Mg2HfO4 in Fd-3m, at 16 GPa | HSE06 | calculated lowest direct bandgap 6.837 eV
SrCuAgPbSSe3 in P1 | M08-SO | calculated lowest direct bandgap 2.910 eV
Al2Ga3P3Sb2 in Imm2, (001) in-plane biaxial strain of -3% | PBE0 | calculated lowest direct bandgap 1.675 eV
wurtzite AlAs in P63mc, +2.4% uniaxial strain along [0001], other dimensions held | GW (G₀W₀@HSE06) | calculated lowest direct bandgap 3.009 eV; vs lab value: unstrained AlAs (phase not stated): smallest direct gap = 3.13 eV (4 K)
HgMg2Se5Zn2 in R3m | vdW-DF3-opt2 | calculated lowest direct bandgap 0.476 eV
ClCsHRb in R3m, +1.6% equibiaxial strain in (0001), other strain components zero | evGW0@r²SCAN | calculated lowest direct bandgap 6.405 eV
CaSnO3 in Cmcm, +2% uniaxial strain along [100], other dimensions held | HSE06 | calculated lowest direct bandgap 4.065 eV
zinc metatitanate in P-1, (001) in-plane biaxial strain of +2% | HSE06 | calculated lowest direct bandgap 5.006 eV; vs lab value: unstrained ZnTiO3 (R-3): band gap = 3.06 eV